Calculated properties

compound & symmetry & functional & maximum co-polarised NLO coefficient d in the static limit [pm/V] & powder average of the second-order non-linear coefficient d at zero frequency [pm/V] \\
\hline
monoclinic niobium oxydiiodide & C2, no. 5 & r2SCAN, static, by perturbation theory & 40.21 & 17.40 \\
La4Be5B11O27F & P1 & r2SCAN, static, by perturbation theory & 2.50 & 1.49 \\
hexagonal Na$_4$Zn$_3$V$_3$O$_{12}$Cl & P6$_3$, no. 173 & r2SCAN, static, by perturbation theory & 2.41 & 1.35 \\
TlNbI6 & R3 & r2SCAN, static, by perturbation theory & 286.04 & 197.92 \\
rhombohedral SiBO$_3$ & R3, no. 146 & r2SCAN, static, by perturbation theory & 1.45 & 1.00 \\
trigonal YAl$_2$(BO$_3$)$_2$(OH)$_3$ & P3, no. 143 & r2SCAN, static, by perturbation theory & 2.30 & 1.59 \\